DFT results

crystal, case, functional, remark, shift in the O K-edge absorption threshold with respect to the same atom without the defect [eV], O K-edge absorption centroid shift relative to the same atom without the defect [eV]
underdense amorphous InGaZnO4 of density 5.53 g/cm³, "O atom (of a hydroxyl; neighbours Ga at 1.91 Å (which has 4 O), In at 2.08 Å (5 O); H at 0.989 Å; 0.99 Å from the defect) at interstitial H (charge +1; as a hydroxyl; nearest metals Ga at 2.4 Å, Ga at 2.5 Å, In at 2.7 Å, Ga at 2.8 Å and In at 3.5 Å)", r2SCAN with a full core hole, such values missed their lab check; a learned potential made the glass, 1.44, 0.96
amorphous indium gallium zinc oxide with an atomic ratio of In:Ga:Zn = 3:1:1, "O atom (of a hydroxyl; neighbours In at 2.27 Å (which has 5 O), In at 2.28 Å (5 O), In at 2.29 Å (6 O); H at 0.967 Å; 0.97 Å from the defect) at interstitial H (charge +1; as a hydroxyl; nearest metals In at 2.5 Å, Ga at 2.6 Å, In at 2.7 Å, In at 2.7 Å and In at 2.7 Å)", r2SCAN with a full core hole, such values missed their lab check; a learned potential made the glass, 2.22, 0.92
non-crystalline Ga-Zn oxide of metal composition Ga:Zn = 1:5, "O atom (neighbours Zn at 1.87 Å (which has 4 O), Ga at 1.87 Å (3 O), Zn at 1.91 Å (4 O); 2.42 Å from the defect) at an O vacancy (charge 0; the missing O was bonded to 1 Ga and 3 Zn; nearest metals Ga at 1.5 Å, Zn at 1.6 Å, Zn at 2.7 Å, Zn at 2.8 Å and Zn at 3.1 Å)", LAK with a full core hole on r2SCAN geometries, such values missed their lab check; a learned potential made the glass, -0.53, 0.33
amorphous In-Ga oxide (In:Ga = 1:5), "O atom (neighbours Ga at 1.86 Å (which has 4 O), Ga at 1.92 Å (5 O), In at 2.12 Å (5 O); 3.59 Å from the defect) at an O vacancy (charge 0; the missing O was bonded to 1 In and 2 Ga; nearest metals Ga at 1.5 Å, In at 1.8 Å, Ga at 2.3 Å, Ga at 3.2 Å and Ga at 3.4 Å)", LAK with a full core hole on r2SCAN geometries, such values missed their lab check; a learned potential made the glass, -0.25, 0.27
amorphous indium gallium zinc oxide with an atomic ratio of In:Ga:Zn = 2:1:3, "O atom (neighbours Ga at 1.92 Å (which has 4 O), In at 2.19 Å (6 O), In at 2.21 Å (5 O), In at 2.43 Å (6 O); 2.69 Å from the defect) at an O vacancy (charge +2; the missing O was bonded to 3 In and 1 Zn; nearest metals In at 2.2 Å, Zn at 2.4 Å, In at 2.4 Å, In at 2.5 Å and Zn at 2.8 Å)", r2SCAN with a full core hole, such values missed their lab check; a learned potential made the glass, -0.01, -0.45
non-crystalline In-Zn oxide of metal composition In:Zn = 5:1, "O atom (neighbours In at 2.12 Å (which has 5 O), In at 2.19 Å (4 O), In at 2.33 Å (5 O), Zn at 2.37 Å (4 O); 2.43 Å from the defect) at an O vacancy (charge +2; the missing O was bonded to 3 In; nearest metals In at 2.3 Å, In at 2.5 Å, In at 2.8 Å, In at 3.2 Å and In at 3.2 Å)", r2SCAN with a full core hole, such values missed their lab check; a learned potential made the glass, 0.26, -0.43
amorphous indium gallium zinc oxide with an atomic ratio of In:Ga:Zn = 2:2:1, "O atom (of a hydroxyl; neighbours Ga at 1.88 Å (which has 4 O), Ga at 1.96 Å (4 O); H at 0.991 Å; 0.99 Å from the defect) at interstitial H (charge +1; as a hydroxyl; nearest metals Ga at 2.4 Å, Ga at 2.4 Å, In at 2.9 Å, In at 3.1 Å and Ga at 3.1 Å)", r2SCAN with a full core hole, such values missed their lab check; a learned potential made the glass, 2.11, 0.92
amorphous In-Ga-Zn oxide (In:Ga:Zn = 1:4:1), "O atom (of a hydroxyl; neighbours Ga at 1.93 Å (which has 5 O), In at 2.30 Å (6 O); H at 0.967 Å; 0.97 Å from the defect) at interstitial H (charge +1; as a hydroxyl; nearest metals Ga at 2.4 Å, In at 2.8 Å, Ga at 2.8 Å, Ga at 3.0 Å and In at 3.1 Å)", r2SCAN with half a core hole, such values missed their lab check; a learned potential made the glass, 2.34, 1.54
non-crystalline Ga-Zn oxide of metal composition Ga:Zn = 1:2, "O atom (neighbours Ga at 1.86 Å (which has 4 O), Zn at 2.02 Å (3 O), Zn at 2.03 Å (5 O), Zn at 2.15 Å (4 O); 2.67 Å from the defect) at an O vacancy (charge 0; the missing O was bonded to 1 Ga and 3 Zn; nearest metals Zn at 1.5 Å, Ga at 1.7 Å, Zn at 2.2 Å, Zn at 2.2 Å and Zn at 3.3 Å)", r2SCAN with half a core hole, such values missed their lab check; a learned potential made the glass, -0.93, -0.24
amorphous In-Ga-Zn oxide (In:Ga:Zn = 3:2:1), "O atom (neighbours Ga at 1.85 Å (which has 4 O), In at 2.19 Å (6 O), In at 2.22 Å (4 O); 3.24 Å from the defect) at an O vacancy (charge 0; the missing O was bonded to 3 In and 1 Zn; nearest metals In at 1.9 Å, Zn at 1.9 Å, In at 2.1 Å, In at 3.2 Å and Zn at 3.5 Å)", r2SCAN with a full core hole, such values missed their lab check; a learned potential made the glass; it may ionize in a larger cell, -0.10, 0.05
amorphous indium gallium zinc oxide with an atomic ratio of In:Ga:Zn = 4:1:1, "O atom (neighbours Ga at 1.82 Å (which has 4 O), In at 2.08 Å (5 O), In at 2.11 Å (4 O); 2.57 Å from the defect) at an O vacancy (charge 0; the missing O was bonded to 2 In and 1 Ga; nearest metals In at 1.3 Å, In at 1.9 Å, Ga at 2.6 Å, Zn at 3.1 Å and In at 3.9 Å)", LAK with a full core hole on r2SCAN geometries, such values missed their lab check; a learned potential made the glass, -0.10, -0.25
amorphous In-Ga-Zn oxide (In:Ga:Zn = 10:1:1), "O atom (neighbours In at 2.07 Å (which has 5 O), In at 2.18 Å (6 O), In at 2.18 Å (6 O); 1.93 Å from the defect) at an O vacancy (charge +2; the missing O was bonded to 4 In; nearest metals In at 2.1 Å, In at 2.2 Å, In at 2.5 Å, In at 2.7 Å and In at 3.0 Å)", LAK with a full core hole on r2SCAN geometries, such values missed their lab check; a learned potential made the glass; includes a lasting rearrangement of the glass, -0.34, 0.00
non-crystalline Ga-Zn oxide of metal composition Ga:Zn = 2:1, "O atom (neighbours Ga at 1.84 Å (which has 4 O), Ga at 1.88 Å (4 O), Ga at 1.92 Å (5 O); 1.85 Å from the defect) at an O vacancy (charge +2; the missing O was bonded to 2 Ga and 1 Zn; nearest metals Ga at 1.9 Å, Ga at 2.2 Å, Zn at 2.5 Å, Ga at 3.4 Å and Ga at 3.5 Å)", LAK with a full core hole on r2SCAN geometries, such values missed their lab check; a learned potential made the glass, 0.30, -0.16
non-crystalline In-Ga oxide of metal composition In:Ga = 1:2, "O atom (neighbours Ga at 1.80 Å (which has 4 O), Ga at 1.87 Å (5 O), In at 2.19 Å (6 O); 2.49 Å from the defect) at an O vacancy (charge +2; the missing O was bonded to 2 In and 2 Ga; nearest metals In at 2.1 Å, Ga at 2.4 Å, Ga at 2.5 Å, In at 2.5 Å and Ga at 3.6 Å)", r2SCAN with half a core hole, such values missed their lab check; a learned potential made the glass, -0.17, -0.46
amorphous In-Ga-Zn oxide (In:Ga:Zn = 3:1:2), "O atom (neighbours Zn at 2.04 Å (which has 5 O), In at 2.10 Å (5 O), In at 2.18 Å (5 O), In at 2.28 Å (5 O); 2.36 Å from the defect) at an O vacancy (charge +2; the missing O was bonded to 4 In; nearest metals In at 2.3 Å, In at 2.4 Å, In at 2.5 Å, In at 2.6 Å and Ga at 3.5 Å)", LAK with a full core hole on r2SCAN geometries, such values missed their lab check; a learned potential made the glass, -0.28, -0.17
amorphous indium gallium zinc oxide with an atomic ratio of In:Ga:Zn = 1:1:2, "O atom (of a hydroxyl; neighbours Zn at 1.96 Å (which has 4 O), Zn at 2.00 Å (5 O), In at 2.29 Å (6 O); H at 1.020 Å; 1.02 Å from the defect) at interstitial H (charge +1; as a hydroxyl; nearest metals Zn at 2.4 Å, Zn at 2.4 Å, Zn at 2.5 Å, In at 2.7 Å and Zn at 2.8 Å)", r2SCAN with half a core hole, such values missed their lab check; a learned potential made the glass; includes a lasting rearrangement of the glass, 1.43, 1.48
non-crystalline In-Ga oxide of metal composition In:Ga = 3:1, "O atom (neighbours Ga at 1.98 Å (which has 4 O), In at 2.15 Å (5 O), In at 2.22 Å (5 O), In at 2.27 Å (5 O); 2.7 Å from the defect) at an O vacancy (charge 0; the missing O was bonded to 4 In; nearest metals In at 1.5 Å, In at 2.2 Å, In at 2.2 Å, In at 2.5 Å and In at 3.7 Å)", r2SCAN with a full core hole, such values missed their lab check; a learned potential made the glass, -0.65, -0.05